Simulation summary

solid Mo(C20H30Si)H2 (C20H30Si has SMILES Cc1c(C)c(C)[c-]([Si](C)(C)[c-]2c(C)c(C)c(C)c2C)c1C), molecular crystal, space group P-1, 4 formula units per primitive cell, hypothetical packing copied from the W analogue by rev-vdW-DF2 -> average Mo–C bond length 2.292 angstrom, shortest non-bonded C...H distance between molecules 2.58 angstrom, closest intermolecular H···H contact 2.01 angstrom, closest intermolecular C···C contact 3.57 angstrom
solid Mo(C4H7)(C5H5)(CO)2 (C4H7 has SMILES C=C([CH2-])C), molecular crystal, space group P21/c, 4 formula units per primitive cell, hypothetical packing copied from the Cr analogue by rev-vdW-DF2 -> average Mo–C bond length 2.263 angstrom, shortest non-bonded O...H distance between molecules 2.33 angstrom, shortest non-bonded C...H distance between molecules 2.64 angstrom, closest intermolecular C···C contact 3.41 angstrom